Calculated properties

Within PBE0-D3(BJ)//ωB97X-D3(BJ), the product complex of the gas-phase protolysis Ir(EtCp)(chd) + HI → Ir(chd)I + EtCpH (singlet; EtCpH: 1-ethylcyclopentadiene, chd: 1,3-cyclohexadiene) (remark: not checked against measurements) is found to have a relative enthalpy at 298 K (vs. separated reactants) of -66.7 kJ mol⁻¹.

Within a collision-limit estimate on r2SCAN-D4//PBE0-D3(BJ), the gas-phase reaction B(NMe2)(OH)2 → B(NMe2)(OH) + OH (remark: not checked against measurements) is found to have an upper-bound log10 k(p→∞) at 200 °C, with k in s⁻¹ of -44.5, an upper-bound log10 k(p→∞) at 300 °C, with k in s⁻¹ of -33.4 and an upper-bound log10 k(p→∞) at 400 °C, with k in s⁻¹ of -25.7.

A Ge atom occupying a P lattice site (GeP) in zinc blende aluminum phosphide (F4̄3m, no. 216) (1×10²⁰ cm⁻³ of defects in the -1 charge state, neglecting phonon-carrier scattering) was studied in r2SCAN + T-matrix and Boltzmann transport (remark: this method missed its lab check on dopants that give free carriers; the defect's scattering is probably a little low), where its κ_lat at 300 K with the defect modeled as a pure force-constant perturbation equals 88.1 W/(m·K).

Within PBE0-D3(BJ)//ωB97X-D3(BJ), the gas-phase dissociative ionization e⁻ + GeF2(OH)2 → GeF2(OH)⁺ + OH + 2 e⁻ (remark: not checked against measurements) is found to have a thermodynamic threshold energy at 0 K of 13.52 eV.

Within r²SCAN, V_O in amorphous In-Ga-Zn-O (In:Ga:Zn = 5:1:6 at. ratio) (mean for O sites in In1Zn2 coordination) (remark: a learned potential made the glass; not checked against measurements) is found to have an energy relative to the average O site, charge +2 of -0.18 eV.

an isolated pair of neutral Ti and La atoms (lowest electronic state found, head-on collision, by centre-of-mass energy) was studied in scalar-relativistic MP2 (remark: not checked against measurements; far from CCSD(T), as second order isn't enough), where its distance of closest approach at 10 eV equals 1.595 angstrom.

the cleavage of the Si–N bond by aqueous OH⁻ in the Si(OH)₃-N(CH₃)₂ cluster model of SiCN (3 extra explicit H2O, [etchant] = 1 M, direct, adduct-free alternative to the lowest pathway found) was studied in r2SCAN-D4/SMD//B3LYP-D4 (remark: this method missed its lab check; ωB97M-V's Si-N barriers are far below those from measured etch rates), where its Gibbs free energy barrier at 25 °C (largest rise from the reactants or any preceding minimum) equals 59.3 kJ mol⁻¹.

RhCp(CO)2 adsorbed on Rh(111) precovered with 5.1 O per nm² (surface cell area 1.57 nm²) was studied in optB88-vdW//rev-vdW-DF2 (remark: the same calculation in rev-vdW-DF2 missed its lab check on clean surfaces), where its binding energy to the surface (negative if bound) equals -2.78 eV.